DFT results

compound	space group	functional	a-axis lattice constant [Å]	unit-cell parameter b [Å]	unit-cell parameter c [Å]	ρ_calc [g cm⁻³]	mean distance to the closest neighbouring atom [Å]	lattice angle β of the conventional cell [degrees]
SnPtS2Se2	P2/m	PBE+D3(BJ)	5.421	3.735	6.407	6.860	2.479	91.07